Calculated properties

When the gas-phase DEA channel MoCl₅(OH) + e⁻ → MoCl₅⁻ + OH is calculated with r2SCAN-D4//ωB97X-D3(BJ) (remark: not checked against measurements), the thermochemical onset at 0 K is -1.66 eV.
We ran optB88-vdW//rev-vdW-DF2 on the surface reaction Mo(CO)(NO)_ads → Mo(CO)_ads + NO_ads over Mo(321) (remark: the same calculation in rev-vdW-DF2 missed its lab check) and found that its reaction barrier measured from the adsorbed reactant is 0.70 eV.
When an In atom (bonded to 7 O; to 6 O without the defect; 3.91 Å from the defect) at an O vacancy holding one H (charge -1; as H on metal; the missing O was bonded to 3 In and 1 Zn; nearest metals In at 1.7 Å, Zn at 2.1 Å, In at 2.5 Å, In at 2.6 Å and In at 3.4 Å) in amorphous indium gallium zinc oxide with an atomic ratio of In:Ga:Zn = 5:1:3 is calculated with r2SCAN meta-GGA (remark: not checked against measurements; a learned potential made the glass; it may ionize in a larger cell; metals trap two of the electrons, and in HSE06 such forms are almost never as stable as charge +1; without the cell's charged background, about 0.2 eV higher per unit of positive charge; with the core hole its sign may differ), the In 1s binding energy shift without final-state effects, relative to the In average in the defect-free film is 0.09 eV and the initial-state In 1s core-level binding energy shift relative to the same atom in the defect-free structure is 0.18 eV.
When the aqueous conversion of [TaCl2(OH)4]⁻ (octahedral, singlet) to [TaOCl2(OH)2]⁻ (square pyramidal, singlet) (water in the balanced reaction taken as liquid) is calculated with r2SCAN-D4/SMD//B3LYP-D4 with no outer waters (remark: not checked against measurements), the standard Gibbs energy difference (products − reactants) at 25 °C is 16.9 kJ mol⁻¹.
We ran ωB97M-V//ωB97X-D3(BJ) on the addition reaction WOF₄ + BH₃ → WH(BH₂O)F₄ in the gas phase (remark: not checked against measurements) and found that its enthalpy of the singlet transition state for step 2 of 2 relative to the separated reactants at 298 K is -5.7 kJ mol⁻¹.
When an O atom (bonded to 2 In and 1 Ga; 2.89 Å from the defect) at an O vacancy holding one H (charge +1; as H on metal; the missing O was bonded to 2 In and 1 Ga; nearest metals In at 2.0 Å, Ga at 2.0 Å, In at 2.1 Å, Ga at 3.0 Å and In at 3.5 Å) in InGaZnO₄ in a low-density amorphous state at 5.24 g/cm³ is calculated with r2SCAN meta-GGA (remark: not checked against measurements; a learned potential made the glass; without the cell's charged background, about 0.2 eV higher per unit of positive charge; with the core hole its sign may differ), the O 1s binding energy shift without final-state effects, relative to the O average in the defect-free film is -0.20 eV and the initial-state O 1s core-level binding energy shift relative to the same atom in the defect-free structure is -0.07 eV.
We ran DFT (PBEsol) on Ta₃₀Al₄₅C₂₅ (amorphous) (structure obtained by quenching the liquid) (remark: some light atoms bonded to each other; a learned potential made the glass) and found that its mass density ρ is 8.14 g cm⁻³.
When the C_{Ge}–Hᵢ center in diamond-cubic Ge (total magnetic moment 1 μB for q = 0 and 0 μB for q = -1, metastable configuration at q = 0) is calculated with HISS (remark: it has rearranged away from the named sites; from an extrapolated curve; such barriers missed their lab check, and real ones can be far lower), the classical activation energy for electron capture at charge 0, from the CC diagram is 0.07 eV, the activation barrier for capture of an electron at charge 0, Marcus model is 0.10 eV, the classical activation energy for hole capture at charge -1, from the CC diagram is 0.00 eV and the Marcus barrier for hole capture in charge state -1 is 0.00 eV.
When CF₃C(O)O(ads) → CF₃CO(ads) + O(ads) on the Rh(211) surface is calculated with harmonic transition-state theory on RPBE//rev-vdW-DF2, the log₁₀ of the forward rate constant kf (s⁻¹) at 200 °C is -8.1, the log₁₀ of the forward rate constant kf (s⁻¹) at 300 °C is -4.6, the log₁₀ of the forward rate constant kf (s⁻¹) at 400 °C is -2.0 and the log₁₀(k_−1/s⁻¹), reverse step, per site with θ = 1 for each reacting adsorbate, T = 300 °C is 0.9.
We ran scalar-relativistic r2SCAN on an isolated system of one neutral nitrogen atom and one neutral calcium atom (most stable electronic state found) and found that its E(next) − E(lowest) for the electron configurations found at R = 0.7 Å is 0.78 eV and its E(next) − E(lowest) for the electron configurations found at R = 1.8 Å is 0.35 eV.
We ran r2SCAN+rVV10 on a freestanding ZrO₂ membrane with (111) faces and 5 cation layers, derived from the polar oIII polymorph (Pca2_1) (bulk P ∥ c, 1×2 cell, 1 × [F⁻(ads) on the +P face, substitutional F_O on the −P face] per 92 Å² cell) (remark: not checked against measurements) and found that its effective coordination number in cation layer 1, counted from the positively polarized surface is 5.6, its effective coordination number in cation layer 2, counted from the positively polarized surface is 6.7, its effective coordination number in cation layer 3, counted from the positively polarized surface is 6.7, its effective coordination number in cation layer 4, counted from the positively polarized surface is 6.7 and its effective coordination number in cation layer 5, counted from the positively polarized surface is 5.7.
When beryllium-doped tetragonal HfO₂ (space group P42/nmc) with Be on 3.12% of its cation sites and compensating vacancies on 1.56% of its O sites (fully relaxed, single Hf₃₁BeO₆₃ SQS) is calculated with r2SCAN+rVV10 (remark: the tetragonal cell is distorted, and is tetragonal only on average), the CN_eff(Be) is 3.8, the mean bond length around Be is 1.661 angstrom, the CN_eff(Hf) is 6.5, the mean bond length around Hf is 2.127 angstrom, the CN_eff(O) is 3.2 and the mean bond length around O is 2.103 angstrom.
When an isolated pair of neutral Ru and Cd atoms (lowest electronic state found, relative to the separate atoms) is calculated with scalar-relativistic CCSD(T) (remark: not checked against measurements), the pair potential V(r) at r = 0.9 Å is 353.2 eV, the pair potential V(r) at r = 1 Å is 223.4 eV, the pair potential V(r) at r = 1.1 Å is 145.7 eV, the pair potential V(r) at r = 1.2 Å is 96.28 eV, the pair potential V(r) at r = 1.3 Å is 63.22 eV and the pair potential V(r) at r = 1.4 Å is 41.76 eV.
When the gas-phase reaction NiO → Ni + O is calculated with a collision-limit estimate on ωB97M(2)//PBE0-D3(BJ) with Lindemann falloff (remark: not checked against measurements; a ground state's spin is unsure), the log10(k_max / s⁻¹) at 300 °C in 100 Pa N₂, with k_max an upper bound on the rate constant is -32.6.
When cubic InLi₂Pt [F4̄3m] is calculated with RPBE (remark: not checked against measurements), the squared Drude plasma energy is 45.6 eV².
We ran detailed balance with unit sticking on optB88-vdW//rev-vdW-DF2 on SiBr₃CH₃/MoSi₂(101̄1) (hexagonal phase, Si termination) (remark: the same calculation in rev-vdW-DF2 missed its lab check on binding energies) and found that its log10 of the rate constant for desorption in s⁻¹ at 200 °C is 10.4, its log10 of the rate constant for desorption in s⁻¹ at 300 °C is 11.4 and its log10 of the rate constant for desorption in s⁻¹ at 400 °C is 12.1.
We ran LAK ΔSCF on r2SCAN geometries on an O atom (bonded to 1 Ta at 1.88 Å and 1 Hf at 2.04 Å with an angle of 109°; 1.8 Å into the amorphous HfO2 from the electrode's outer plane) in a stack of TaN(001)–amorphous HfO₂–TaN(001) junction with O added at an areal density of 4.8 nm⁻² (remark: atoms' shifts narrowly missed their lab check; one small model of the interface; the stack has a lower, rebuilt form; the shift's zero is unsure by a few tenths of an eV) and found that its O 1s CLS vs. mean BE in a-HfO₂ at 3–5.5 Å from the metal is -1.09 eV.
When splitting of chemisorbed or physisorbed AlH(CH₃)Cl into AlHCl* + CH₃* on aluminum-terminated θ-CuAl₂(001) is calculated with optB88-vdW//rev-vdW-DF2 (remark: the same calculation in rev-vdW-DF2 missed its lab check), the reaction barrier measured from the adsorbed reactant is 0.61 eV and the transition-state energy referenced to the vapour-phase reactant is -1.16 eV.
We ran r2SCAN with HSE06 band edges on In_{Li} in rhombohedral LiNbO₃ [R3c] (under the most favourable growth conditions for the dopant, Δμ_In = 0 eV and Δμ_Li = -2.17 eV relative to the elemental phases) (remark: not checked against measurements) and found that its E_form at the VBM (q = +2) is -6.84 eV and its midgap formation energy is -1.81 eV.
We ran RPBE on rescaled rev-vdW-DF2 geometries on the Al-terminated RuAl(100) surface with one Al atom at 5.8 Å depth replaced by Ge (remark: the same calculation in rev-vdW-DF2 missed its lab check on pure metals) and found that its substitutional energy of Ge at the Al site (μ_Ge and μ_Al from the pure solids) is 0.56 eV.
When C₂H₄* + O* → CH₂CH* + OH* on Co(0001) is calculated with r2SCAN+rVV10//rev-vdW-DF2 (remark: the same calculation in rev-vdW-DF2 missed its lab check), the activation energy relative to the separately adsorbed reactants is 1.06 eV.
We ran r2SCAN+rVV10 on r2SCAN geometries on cleavage fracture on a (110) plane decorated with Sn_Cu substitutional defects in cubic Cu [Fm3̄m] (Sn coverage 2.77 atoms nm⁻² or 1 per 4 primitive 1×1 cells, no net cell charge, cleavage through a 1.26 Å interlayer gap) (remark: not checked against measurements) and found that its relaxed work of separation W_sep (both surfaces combined) is 3.54 J/m^2.
We ran binary-encounter-Bethe (BEB) theory on Hartree-Fock orbitals with an ωB97M-V threshold on gaseous Si(NMe2)4 (name: tetrakis(dimethylamino)silane) (remark: not checked against measurements) and found that its electron-impact TICS at 50 eV is 31.2 Å², its electron-impact TICS at 70 eV is 33.4 Å², its electron-impact TICS at 100 eV is 32.7 Å², its electron-impact TICS at 200 eV is 26.1 Å², its electron-impact TICS at 500 eV is 15.3 Å² and its electron-impact TICS at 1000 eV is 9.30 Å².
We ran ωB97M-V//ωB97X-D3(BJ) on the gas-phase dissociation CHCl=CHCl⁻ (much stretched) → CHClCH + Cl⁻ (parent molecule: (Z)-1,2-dichloroethylene) (remark: not checked against measurements) and found that its dissociation energy at 0 K is 0.52 eV.
When gaseous RuO2 is calculated with r2SCAN-D4//PBE0-D3(BJ), the E(triplet) − E(singlet) is 14.4 kJ mol⁻¹.
When the gas-phase reaction GaMe3 + H2O → GaMe2(OH) + CH4 is calculated with transition-state theory on CCSD(T)//PBE0-D3(BJ) (remark: not checked against measurements; the barrier from the reactants' complex may be much higher), the log10(k_obs/s⁻¹) under pseudo-first-order conditions, 100 Pa co-reactant, 200 °C is -3.1, the log10(k_obs/s⁻¹) under pseudo-first-order conditions, 100 Pa co-reactant, 300 °C is -2.1 and the log10(k_obs/s⁻¹) under pseudo-first-order conditions, 100 Pa co-reactant, 400 °C is -1.3.
When the aqueous cleavage of the Si-O bond of Si(OSiH3)2F-OSiH3 (a cluster model of SiO2) by NH3 (3 further explicit waters, etchant at 1 mol/L, associative path) is calculated with LC-ωPBE-D3(BJ)/SMD//B3LYP-D4 (remark: this method missed its lab check), the ΔG(INT3, adduct) vs. separated reactants at 25 °C is 63.4 kJ mol⁻¹, the ΔG(separated reactants → adduct Int4) at 25 °C is 63.0 kJ mol⁻¹ and the Gibbs free energy of the product complex relative to the separated reactants at 25 °C is 34.1 kJ mol⁻¹.
When the Σ57 (227)[1-10] symmetric tilt grain boundary in bcc W is calculated with r2SCAN meta-GGA (remark: this method missed its lab check), the γGB is 2.789 J/m^2 and the ΔV/A is 0.35 angstrom.
When the reaction Si-H* + Mo(C6H6)2 → Si-Mo(C6H6)(C6H6·H)* on Si(100)-(2×1):H with one H per dimer atom (1.18 nm² periodic slab, gas held at 10 Pa) is calculated with transition-state theory on rev-vdW-DF2//r2SCAN+rVV10 (remark: this method missed its lab check on sticking probabilities; a lower path may exist; with estimated vibrations), the base-10 logarithm of the unimolecular rate constant from the adsorbed state in s⁻¹ at 250 °C is -6.3.
We ran transition-state theory with Eckart tunneling on ωB97M-V//ωB97X-D3(BJ) on the gas-phase reaction MoF6 + Si(OH)(NH2)3 → Mo(OSi(NH2)3)F5 + HF (second reactant: a molecular model of a silanol on nitride; surface modeled: silicon nitride) (remark: not checked against measurements) and found that its log10 of the ratio of reaction rate to collision rate at 100 °C in the high-pressure limit is -11.2, its log10 of the ratio of reaction rate to collision rate at 200 °C in the high-pressure limit is -10.1, its log10 of the ratio of reaction rate to collision rate at 300 °C in the high-pressure limit is -9.4 and its log10 of the ratio of reaction rate to collision rate at 400 °C in the high-pressure limit is -9.0.
When Cd on Al's site in GaAl7N8 [Cm] (an ordered alloy, on the 2a site with 4 N neighbours at a mean 1.90 Å) is calculated with DD-RSH-CAM (remark: a lower state may be missing; this method missed its lab check), the trap level Et − Ev (+/0) is 0.77 eV, the trap depth Ec − Et (+/0) is 5.22 eV, the trap level Et − Ev (0/-) is 1.50 eV and the trap depth Ec − Et (0/-) is 4.48 eV.
We ran DFT (PBEsol) on Co at the coincidence interface of Cu(111) with bcc Ta(110) (one solute atom per 0.78 nm², matched at 14:10 surface cells, rotated by 10.2°, Ta strained by 3.1% and -2.7%) (remark: the same calculation in r2SCAN missed its lab check; an idealized interface, with no sites tried inside the Ta; the conductor would break within itself first) and found that its effect of solute on work of separation, per solute atom, Rice-Wang (positive = cohesion-enhancing, negative = embrittling), Cu-side fracture surface carrying the solute is 0.55 eV.